Computed values

According to r²SCAN+rVV10 with HSE06 band edges, a lithium atom occupying a zinc lattice site in ZnSnSbAs [Cc] has a transition level above valence band (0/-1) of 0.01 eV and a transition level below conduction band (0/-1) of 0.50 eV. According to HSE06, a (110) slab of CaSiP2 [I-42d] (top layer P, then CaSi, from the bulk band edges) has an ionization potential of 4.46 eV.